[BEEF-vdW on rev-vdW-DF2 geometries] pristine α-Al2O3(1-102), ordered monolayer of the carboxylic acid C13H26O2 (R-COOH → RCOO* + H*, R = dodecyl, H* on a surface anion), 2.74 molecules/nm², 2 per cell (remark: not checked against measurements): ΔE_rxn per molecule (vs uncoated surface + gas, negative if favourable) = -3.36 eV